DFT (PBEsol) predicts that orthorhombic C₃Si₂Zr (space group Imm2, #44) (under biaxial strain of -2.4% in the (100) plane) has a lowest zone-centre optic mode frequency (negative when imaginary) of 173.2 cm^-1.
HSE06 hybrid DFT predicts that K2TeO4 (space group I4/mmm) has a lowest zone-centre optic mode frequency (negative when imaginary) of 134.4 cm^-1.
r2SCAN meta-GGA predicts that Sc2IrCu (space group Fm-3m) (+2.4% biaxial strain in the (110) plane) has a lowest zone-centre optic mode frequency (negative when imaginary) of 85.58 cm^-1.
PET-OMat-S (machine-learned potential) gives monoclinic GeSi₃WZr₃ (space group Pm, #6) a lowest zone-centre optic mode frequency (negative when imaginary) of 109.8 cm^-1.
DFT (PBEsol) gives rhombohedral CSbTi₂ (space group R3̄m, #166) a lowest zone-centre optic mode frequency (negative when imaginary) of 96.69 cm^-1, a phonon-limited basal-plane resistivity at 300 K of 21.07 μΩ-cm, a phonon contribution to the c-axis resistivity at 300 K of 50.86 μΩ-cm, a λe-ph of 0.630 and an electronic mean free path at T = 300 K of 3.436 nm.
MACE-MPA-0 (machine-learned potential) predicts that cubic intermetallic WMnFeAl (space group F4̄3m, #216) has a lowest zone-centre optic mode frequency (negative when imaginary) of 164.1 cm^-1.
SevenNet-l3i5 (machine-learned potential) gives cubic intermetallic MgLaCuZn (space group F4̄3m, #216) a lowest zone-centre optic mode frequency (negative when imaginary) of 88.71 cm^-1.
PET-OMAD-S (machine-learned potential) predicts that orthorhombic intermetallic CsRbAuBi (space group Ama2, #40) has a lowest zone-centre optic mode frequency (negative when imaginary) of 26.22 cm^-1.
When CuAlS2 (chalcopyrite, I-42d) is measured, the refractive index is 2.4. r2SCAN meta-GGA gives hexagonal copper aluminum sulfide (CuAlS₂) (space group P6₃/mmc, #194) a lowest zone-centre optic mode frequency (negative when imaginary) of 26.02 cm^-1, a mean electronic dielectric constant ε∞ of 6.266 and a mean long-wavelength refractive index of 2.503.
r2SCAN meta-GGA predicts that tetragonal nickel zirconium germanide (Ni₂ZrGe₂) (space group I4/mmm, #139) has a lowest zone-centre optic mode frequency (negative when imaginary) of 110.1 cm^-1, a phonon-limited basal-plane resistivity at 300 K of 24.39 μΩ-cm, a phonon contribution to the c-axis resistivity at 300 K of 13.02 μΩ-cm, a λe-ph of 0.381 and an electronic mean free path at T = 300 K of 6.237 nm.
HSE06 hybrid DFT gives trigonal barium strontium copper phosphide (BaSrCu₂P₂) (space group P3̄m1, #164) a lowest zone-centre optic mode frequency (negative when imaginary) of 81.75 cm^-1.
SevenNet-0 (machine-learned potential) predicts that hexagonal ordered Al₀.₅In₀.₅Ni (space group P6₃/mmc, #194) has a lowest zone-centre optic mode frequency (negative when imaginary) of 77.64 cm^-1.
r2SCAN meta-GGA gives rhombohedral Br₆CsLi₂Sb (space group R3̄, #148) a lowest zone-centre optic mode frequency (negative when imaginary) of 31.11 cm^-1, a mean electronic dielectric constant ε∞ of 3.138, a mean long-wavelength refractive index of 1.771 and a birefringence (ne − no) of -0.206.
DFT (PBEsol) gives cubic intermetallic CaYAuAg (space group F4̄3m, #216) a lowest zone-centre optic mode frequency (negative when imaginary) of 58.64 cm^-1, a λe-ph of 0.400 and an electronic mean free path at T = 300 K of 6.624 nm.
HSE06+D3 gives Sn3S2Se4 (space group P-3m1) a lowest zone-centre optic mode frequency (negative when imaginary) of 18.23 cm^-1.
HSE06 hybrid DFT predicts that tetragonal intermetallic SrRhGa (space group P4/nmm, #129) (under biaxial strain of +1.5% in the (001) plane) has a lowest zone-centre optic mode frequency (negative when imaginary) of 91.02 cm^-1.